rev-vdW-DF2 run on a 6-atom Al cluster on bare Si(100), with buckled dimers (p(2×2)), lowest form found, unreacted with the surface (remark: the same calculation in r2SCAN+rVV10 missed its lab check; the flat form isn't level) finished: binding energy per atom against isolated adatoms (positive if bound) = 0.48 eV, energy to detach one atom as an isolated adatom = 0.03 eV, energy per atom relative to the bulk metal = -0.08 eV, binding energy per atom against free atoms (positive if bound) = 3.42 eV, energy to split into adsorbed clusters of 4 and 2 atoms = 0.28 eV, energy to split into adsorbed clusters of 3 and 3 atoms = -0.31 eV